Computed values

| Crystal | Case | Method | Remark | Result |
|---|---|---|---|---|
| amorphous HfO2 with 6.7 OH/nm² | N,N-dimethylaniline adsorbed, 1.19 nm² cell | rev-vdW-DF2//r2SCAN+rVV10 | not checked against measurements; one patch of a glass that a learned potential made | molecular adsorption energy, E(surface + molecule) − E(surface) − E(molecule) -0.96 eV |
| pristine Ru(0001) | Cl atom (in Cl3Mo; bonded to Mo, and to Ru of the surface; Cl-Mo 2.48 Å, Cl-surface Ru 2.52 Å) of the adsorbed product of the step MoCl4* → MoCl3* + Cl* (earlier: MoCl5 dissociates at its bond to Cl), coverage 0.99 per nm² | r2SCAN+rVV10 | the product may have lower forms | vertical offset Δz from the highest non-H atom of the pre-adsorption surface 2.5 Å |